When hexagonal Pb3Ac5Ge(0001) surface (P6_3/mcm, No. 193) is calculated with r²SCAN, the WF is 2.7 eV.
We ran r2SCAN+rVV10 on monoclinic VTaCu2Ag2Cs2Te8 (P2_1, No. 4) and found that its shear modulus G is 10 GPa and its Young's modulus of elasticity is 25 GPa.
When tetragonal Al2FeN3 (I-4m2, No. 119) is calculated with r²SCAN, the calculated band gap is 1.6 eV.
We ran HSE on monoclinic CuNaS2 (C2/m, No. 12) and found that its calculated band gap is 0.0 eV.
When orthorhombic Ni3Mn2Sb2 (Immm, No. 71) is calculated with r²SCAN, the E_f is -0.1 eV atom⁻¹.
We ran r²SCAN on monoclinic V3B8 (C2/m, No. 12) and found that its net magnetic moment μ is 0.0 μ_B/atom.
When rhombohedral AuPdH (R3m, No. 160) is calculated with r²SCAN, the calculated band gap is 0.0 eV.
We ran r²SCAN on Na2InAlSn4 (P21) and found that its shear modulus G is 23 GPa and its Young's modulus of elasticity is 57 GPa.
We ran r2SCAN, of the electrons alone, at long wavelengths on tetragonal AlLaLi2Se4 (I-42m, No. 121) and found that its linear birefringence is 0.008 and its refractive index n is 2.483.
When monoclinic BePO2N(110) surface (Cc, No. 9) is calculated with r²SCAN (remark: may be polar), the surface energy σ is 1.7 J m⁻².
We ran r2SCAN+D4 on rhombohedral AlGeS (R-3m, No. 166) and found that its E_f is -0.7 eV atom⁻¹.
We ran r²SCAN on hexagonal MgYSi (P6_3/mmc, No. 194) and found that its B_0 is 66 GPa.
We ran r2SCANh on CuZr2N3 (R-3m) and found that its calculated band gap is 2.3 eV.
We ran r²SCAN on sillimanite (Al2SiO5) (Pnma, No. 62) and found that its density ρ is 3.24 g/cm3, its energy relative to competing phases is -1 meV atom⁻¹ and its crystal binding energy relative to isolated atoms is 6.46 eV atom⁻¹. Measurements on it find a density of 3.2 g/cm³ (sillimanite, approximate).
We ran Boltzmann equation in r2SCAN+rVV10 on 2H-tungsten ditelluride (temperature: 300) (remark: relaxed again to a c axis 7% shorter than its try's) and found that its orientation-averaged phonon thermal conductivity at 300 K from r²SCAN Boltzmann transport calculations is 18.25 W m-1 K-1, its minimum over directions of the lattice thermal conductivity κ_l at 300 K from r2SCAN Boltzmann transport is 2.34 W m-1 K-1, its r2SCAN Boltzmann-transport lattice thermal conductivity anisotropy (highest/lowest direction) at 300 K is 11.18, its average frequency-normalised phonon linewidth at 300 K (Boltzmann transport, r2SCAN) is 0.30 % and its Wigner coherence term as a fraction of the total lattice thermal conductivity at 300 K (r2SCAN, Boltzmann transport) is 0.00 %.
We ran r2SCAN+rVV10 on monoclinic TiTl4O3S (P2_1/m, No. 11) and found that its E_f is -1.5 eV atom⁻¹.